amorphous mixed oxide of indium, gallium and zinc in the atomic proportions 1:3:6, O atom (bonded to 1 In and 3 Zn; 2.85 Å from the defect) at an O vacancy (charge +2; the missing O was bonded to 3 In and 1 Zn; nearest metals Zn at 2.4 Å, In at 2.4 Å, In at 2.5 Å, In at 2.7 Å and In at 2.9 Å) by LAK on r2SCAN geometries (remark: such values missed their lab check; a learned potential made the glass; includes a lasting rearrangement of the glass) => ¹⁷O NMR quadrupolar coupling parameter C_Q -1.98 MHz
SiH3 on C6H6-covered C54 TiSi2(111) (Si-terminated, initially 1.7 C6H6/nm²), lateral cell area: 1.82 nm² by r2SCAN+rVV10//rev-vdW-DF2 (remark: the same calculation in rev-vdW-DF2 missed its lab check on clean surfaces) => E_f (vs. SiH4(g), H2(g)) -0.46 eV
gas-phase conversion of Zr(CH3O)2Cl2 to Zr(CH3O)3Cl via protonolysis by CH3OH with release of HCl by r2SCAN-D4//ωB97X-D3(BJ) (remark: the same calculation in ωB97M-V missed its lab check on activation energies; the saddle lies below the separated products) => activation enthalpy ΔH‡ at 298 K for the singlet pathway from isolated reactants 1.4 kJ/mol
cubic zinc selenide, Ge atom occupying a Zn lattice site (Ge_Zn), charge q = 0, n_def = 1×10²⁰ cm⁻³ by r2SCAN + T-matrix and Boltzmann transport (remark: this method missed its lab check) => ⟨τ_ph-def⁻¹⟩ at 0.5 THz (mass difference only) 0.00023 ns⁻¹, ⟨τ_ph-def⁻¹⟩ at 1 THz (mass difference only) 0.0054 ns⁻¹, ⟨τ_ph-def⁻¹⟩ at 1.5 THz (mass difference only) 0.062 ns⁻¹, ⟨τ_ph-def⁻¹⟩ at 2 THz (mass difference only) 0.49 ns⁻¹, ⟨τ_ph-def⁻¹⟩ at 3 THz (mass difference only) 0.64 ns⁻¹
diamond (carbon), Mg–H complex (Mg_C–H_i), charge 0, spin 1/2, about Cs symmetry, nucleus: Mg with 1 H at 1.56 Å and 10 C at 1.80 to 2.49 Å, part of the defect, 1.8 Å from the atom with the most spin by DD-PBE0 on HSE06 geometries (remark: the isotropic part lacks core polarization) => ²⁵Mg isotropic hyperfine coupling constant 13.3 MHz, b(²⁵Mg) = (A∥ − a)/2 -7.29 MHz
fluorinated m-HfO2(001) with 7.6 bridging F/nm², surface Hf atom (bonded to 5 O and F, and to 2 F of the adsorbate; 1.4 Å below the adsorbate-free surface's top heavy atom) beside reacted F2 (split into 2 × F (on Hf)), surface coverage 0.95 nm⁻² by HSE06 ΔSCF on r2SCAN+rVV10 geometries (remark: its lab check passed, but had no case like this; one of several forms of this termination; the surface is metastable, as it has a lower form; its calibration, in a metal, may not carry over; other products may be lower; less sure for a transition metal in a compound) => E_B(Hf 4f7/2) (adsorbate-free surface E_vac = 0, calibrated to one experimental line) 22.77 eV
HZO in Pc, #7, W–vacancy complex (W_Hf–v_Zr), polar orthorhombic phase, Hf and Zr in alternate (001) planes, charge -1, spin 1/2, about C1 symmetry, nucleus: Zr with 7 O at 2.00 to 2.29 Å, 2.13 Å from the atom with the most spin by DD-PBE0 on HSE06 geometries (remark: this charge is never the stable one; the isotropic part is numerically unsure by about 3 MHz; the isotropic part lacks core polarization) => ⁹¹Zr Fermi contact term A_iso 10.4 MHz
low quartz (silica), Sb atom occupying a Si lattice site (Sb_Si) by HSE06 (remark: this method missed its lab check on levels) => classical activation barrier to radiationless hole capture at a centre of charge -1 1.10 eV
CH3CH(ads) → CH3C(ads) + H(ads) on Al/Cu-terminated θ-CuAl2(101) by optB88-vdW//rev-vdW-DF2 (remark: not checked against measurements) => reaction energy relative to isolated adsorbed species, without coadsorbate interactions 0.43 eV
periclase (magnesium oxide), F–vacancy complex (F_O–v_Mg), charge +2, spin 3/2, about C2v symmetry, nucleus: O with 5 Mg at 2.14 to 2.25 Å, with the most spin, mean of 2 alike by DD-PBE0 on HSE06 geometries (remark: HSE06, which gave the structure, may spread the hole too far) => ¹⁷O Fermi contact term -16.8 MHz, ¹⁷O anisotropic HFCC A_aniso (A∥ = A_iso + 2A_aniso) -40.9 MHz, ¹⁷O quadrupolar coupling constant C_Q -15.6 MHz, spin density integrated over the atom's Voronoi cell 0.835 electrons
M-phase (P21/c) ZrO2 (-111) film with 6 layers of metal ions and vacuum on both sides, unpassivated, 44 Å² surface cell containing 2 Nd_Zr and 1 oxygen vacancy, dopants mid-slab by r2SCAN on r2SCAN+rVV10 geometries (remark: not checked against measurements) => E_sol(Nd), hexagonal Nd2O3 consumed, monoclinic ZrO2 released 0.771 eV per Nd, doping-induced change in vacuum-level offset (absolute value) 0.28 eV
gas-phase dissociative electron attachment e⁻ + MnCp(CO)2(PF3) → MnCp(CO)2⁻ + PF3 by PBE0-D3(BJ)//ωB97X-D3(BJ) (remark: not checked against measurements; the double hybrid and the other functionals disagree) => thermochemical onset at 0 K 0.62 eV
gaseous Ir(PF3)2, name: bis(trifluorophosphine)iridium by binary-encounter-Bethe (BEB) theory on G0W0 levels//ωB97X-D3(BJ) (remark: not checked against measurements) => Maxwellian electron-impact ionization rate coefficient at T_e = 2 eV 7.4e-16 m³/s, Maxwellian electron-impact ionization rate coefficient at T_e = 3 eV 4.6e-15 m³/s, Maxwellian electron-impact ionization rate coefficient at T_e = 5 eV 2.5e-14 m³/s, Maxwellian electron-impact ionization rate coefficient at T_e = 10 eV 1.2e-13 m³/s
aniline adsorbed on GaAs(100)-(2×2), ending in As dimers with one H each, undissociated, 0.78 molecules/nm² by rev-vdW-DF2//r2SCAN+rVV10 (remark: not checked against measurements) => adsorption energy E_ads (negative = exothermic) -0.48 eV
O-site vacancy in amorphous quaternary In–Sn–Zn–O, In:Sn:Zn = 1:1:1, site-averaged by HISS (remark: a learned potential made the glass; leaves out levels buried in the valence band, so may be too shallow; some of its traps are shallow in r2SCAN, and may ionise in a larger cell) => occupied Kohn–Sham defect level relative to the CBM, q = 0 -1.32 eV
amorphous mixed oxide of indium, gallium and zinc in the atomic proportions 1:4:1, O atom (bonded to 1 In and 2 Ga; 3.09 Å from the defect) at an O vacancy (charge +2; the missing O was bonded to 3 Ga; nearest metals Ga at 1.7 Å, Ga at 2.3 Å, Ga at 2.3 Å, Ga at 3.4 Å and Ga at 3.6 Å) by r2SCAN (remark: such values missed their lab check; a learned potential made the glass) => ¹⁷O NMR quadrupolar coupling parameter C_Q 5.82 MHz, quadrupolar asymmetry parameter η_Q 0.41
tetragonal GaAlSb2 in P-4m2, #115, Ni atom occupying a Ga lattice site (Ni_Ga), alloy with ordered site occupancies by r2SCAN+rVV10 with HSE06 band edges (remark: a charge may not be stable; this method missed its lab check) => lowest stable charge state -2 e
gaseous GeH3(SMe), name: (methanethiolato)germane by binary-encounter-Bethe (BEB) theory on Hartree-Fock orbitals with an ωB97M-V threshold (remark: this method missed its lab check) => σ_max (total electron-impact ionization) 11.2 Å²
clean W(110), C atom (bonded to H, 2 C and Ru; one of 4 alike) of intact adsorbed (2,4-dimethylpentadienyl)(ethylcyclopentadienyl)ruthenium, surface coverage 0.88 nm⁻² by r2SCAN ΔSCF on r2SCAN+rVV10 geometries (remark: not checked against measurements; partly dissociated, with a bond stretched by over 18%; a charge-transfer final state, so the main line may lie higher) => core-level C 1s binding-energy shift (relative to C bonded to H, 2 C and Ru in gaseous Ru(EtCp)(dmpd), a mean over 4 such atoms, after adding the adsorbate-free surface's work function) -0.45 eV, final-state (screening) part of the C 1s shift (relative to C bonded to H, 2 C and Ru in gaseous Ru(EtCp)(dmpd), a mean over 4 such atoms, after adding the adsorbate-free surface's work function) -2.07 eV
gas-phase protolysis Ni(CH2CHCH2)Cp + (CH3)3CNH2 → Ni((CH3)3CNH)Cp + CH3CHCH2 by ωB97M-V//ωB97X-D3(BJ) (remark: this method missed its lab check on activation energies) => activation enthalpy ΔH‡ at 298 K for the singlet pathway from isolated reactants 79.0 kJ/mol
AlCl3(ads) → AlCl2(ads) + Cl(ads) on Al3Ta(110) (Al termination, Al precoverage 17.2 nm⁻²), lateral cell area: 1.4 nm² by optB88-vdW//rev-vdW-DF2 (remark: the same calculation in rev-vdW-DF2 missed its lab check on clean surfaces' barriers; the saddle has no imaginary mode on a rigid slab) => forward activation barrier from the adsorbed reactant 0.18 eV, E_a,app (from the gas-phase reactant) -1.04 eV, transition-state destabilisation relative to the clean surface, both energies referenced to the gas (positive = less stable) 0.72 eV
B diffusion toward the bulk at the Rh(100) surface, B coverage 1.7 atoms/nm², from the most stable surface site to the most stable subsurface site up to 2.15 Å deep by BEEF-vdW on rescaled rev-vdW-DF2 geometries (remark: not checked against measurements) => effective barrier for the overall process, ZPE not included 1.17 eV
wurtzite AlN in P63mc, Ru on Al's site, charge -2, 3 unpaired electrons by PBEsol => on-site IFC of Ru (softest axis) 7.0 eV/Å², Ru self-force constant in the principal direction of intermediate stiffness 7.0 eV/Å², maximum principal value of the onsite force-constant tensor Φ_ii of the ruthenium atom 12.8 eV/Å²
gaseous Mn(OH)(Me-amd), name: (N,N'-dimethylacetamidinato)(hydroxo)manganese by G0W0@ωB97X-D3(BJ)//ωB97X-D3(BJ) (remark: not checked against measurements) => binding energy of occupied level 1, counted from the highest, with levels of like energy grouped 7.9 eV, binding energy of occupied level 2, counted from the highest, with levels of like energy grouped 8.0 eV, binding energy of occupied level 3, counted from the highest, with levels of like energy grouped 8.6 eV, binding energy of occupied level 4, counted from the highest, with levels of like energy grouped 9.4 eV, binding energy of occupied level 5, counted from the highest, with levels of like energy grouped 9.5 eV, binding energy of occupied level 6, counted from the highest, with levels of like energy grouped 10.2 eV